## Al4Ga3CuBa2 (C222, No. 21), substitutional Si on the Ga site (SiGa) (5-fold site), 1 in 9
GGA-PBEsol results
density of states within about 0.4 eV of the Fermi level: 0.359 states/eV per atom

## Ga2ZnIr3Mg3 (P-62m, No. 189)
GGA-PBEsol results
density of states within about 0.4 eV of the Fermi level: 0.299 states/eV per atom

## Ba4ScNb3O12 (Im-3m), neutral O interstitial, 40-atom cell
r²SCAN results
density of states within about 0.4 eV of the Fermi level: 0.180 states/eV per atom

## Sn2Co2CuAg3 (R-3m, No. 166), substitutional Pt on the Cu site (PtCu), 1 in 4
HSE results
density of states within about 0.4 eV of the Fermi level: 0.232 states/eV per atom
spin polarisation near the Fermi level: -11.16 %
largest spin moment on one atom: 2.020 μB

## NiFeBaP2 (C2, No. 5)
r²SCAN results
density of states within about 0.4 eV of the Fermi level: 0.518 states/eV per atom
largest spin moment on one atom: 2.354 μB

## TiZr2Ge2 (P4/mbm, No. 127), neutral Zr vacancy (VZr), 30-atom cell
HSE results
density of states within about 0.4 eV of the Fermi level: 0.630 states/eV per atom

## Ag3PdLa4 (Pmm2, No. 25), neutral Ag vacancy (VAg) (site 1 of 3), 32-atom cell
GGA-PBEsol results
density of states within about 0.4 eV of the Fermi level: 1.040 states/eV per atom

## SrCuGaN (P4/nmm)
r2SCAN+SOC results
density of states within about 0.4 eV of the Fermi level: 0.279 states/eV per atom

## D019 Co3W, substitutional Au on the Co site (AuCo), 1 in 18
r2SCAN+rVV10 results
density of states within about 0.4 eV of the Fermi level: 0.610 states/eV per atom
spin polarisation near the Fermi level: -0.27 %
net spin moment of the cell: 11.14 μB
largest spin moment on one atom: 1.038 μB

## Au6Mg (P4/mmm, No. 123), neutral Au vacancy (VAu) (8-fold site), 28-atom cell
r²SCAN results
density of states within about 0.4 eV of the Fermi level: 0.259 states/eV per atom

## Mo2WZrS8 (P-6m2, No. 187)
r2SCAN+SOC results
remark: doubtful: the cell's symmetry or starting geometry may have kept it from a lower structure
density of states within about 0.4 eV of the Fermi level: 0.138 states/eV per atom

## Pd2AuZn (P4/mmm)
SG4 results
density of states within about 0.4 eV of the Fermi level: 0.290 states/eV per atom

## Au2Ca2Ba (Cmc21, No. 36), substitutional Rb on the Ba site (RbBa), 1 in 6
BLYP results
density of states within about 0.4 eV of the Fermi level: 0.657 states/eV per atom

## Sn2CuPd9 (P4/mmm, No. 123), substitutional As on the Sn site (AsSn), 1 in 4
GGA-PBEsol results
density of states within about 0.4 eV of the Fermi level: 0.813 states/eV per atom

## Sn2Ru (I4/mcm, No. 140)
r²SCAN results
density of states within about 0.4 eV of the Fermi level: 0.611 states/eV per atom

## SnIn2Pd4Ca (R-3m, No. 166)
r2SCAN-L results
density of states within about 0.4 eV of the Fermi level: 0.349 states/eV per atom

## Ni5PdSe8 (I-4m2, No. 119), neutral Ni vacancy (VNi) (6-fold site), 28-atom cell
rVV10 results
density of states within about 0.4 eV of the Fermi level: 0.637 states/eV per atom

## InIr2Sc (Fm-3m, No. 225), neutral Sc on the In site (ScIn), 32-atom cell
r²SCAN results
remark: doubtful: the average over energy may be far from the value at the Fermi level itself, and can even change the other way
density of states within about 0.4 eV of the Fermi level: 0.256 states/eV per atom

## CoIr6Ru5 (Immm, No. 71)
GGA-PBEsol results
density of states within about 0.4 eV of the Fermi level: 1.002 states/eV per atom
spin polarisation near the Fermi level: -1.15 %
shear modulus (Hill average): 234.9 GPa
Young's modulus (Hill average): 575.8 GPa
largest spin moment on one atom: 0.473 μB
Poisson's ratio (Hill average): 0.226

## Sn4Si4C5Ge3 (P1, No. 1)
v2-sregTM results
density of states within about 0.4 eV of the Fermi level: 0.099 states/eV per atom

## TaMoC2 (P-3m1), neutral Mo vacancy, 36-atom cell
r²SCAN results
density of states within about 0.4 eV of the Fermi level: 0.555 states/eV per atom

## Al6ScZr (Fm-3m, No. 225)
rVV10 results
density of states within about 0.4 eV of the Fermi level: 0.348 states/eV per atom

## AlPtO4 (I41md, No. 109), substitutional S on the O site (SO) (next to 2 Al and 1 Pt), 1 in 16
r²SCAN results
density of states within about 0.4 eV of the Fermi level: 0.418 states/eV per atom

## LaIr3Zn2 (P6/mmm), neutral Zn interstitial, 36-atom cell
HISS results
density of states within about 0.4 eV of the Fermi level: 0.409 states/eV per atom